DFT results

We ran DFT (PBEsol) on ZnAu (space group Fd-3m) and found that its density of states within about 0.2 eV of the Fermi level is 0.244 states/eV per atom and its mean Fermi velocity is 14.25 10⁵ m/s.

We ran WC on NiAgSi4 (space group P4/mmm) (-3% biaxial strain in the (001) plane) and found that its density of states within about 0.2 eV of the Fermi level is 0.391 states/eV per atom.

We ran BLYP on PtCoW6 (space group P4/mmm) and found that its density of states within about 0.2 eV of the Fermi level is 0.984 states/eV per atom, its spin polarisation near the Fermi level is -8.10 % and its largest spin moment on one atom is 0.689 μB.

We ran DFT-LDA on Sc4Te2Se (space group R-3m) and found that its density of states within about 0.2 eV of the Fermi level is 1.021 states/eV per atom.